Q: What does r2SCAN meta-GGA give for monoclinic Al$_{9}$Mg$_{2}$Rh$_{3}$ (space group C2/c)?
A: The V$_{zz}$ at the Mg nucleus is -0.28 ×10²¹ V/m², the EFG asymmetry (Mg) is 0.78, the magnitude of the Mg quadrupole coupling constant is 1.37 MHz and the highest NQR transition frequency for Mg is 0.376 MHz.